First-principles data

[r²SCAN-L] Co2Al2Ge in P-3m1: cell volume per atom = 13.3 Å³/atom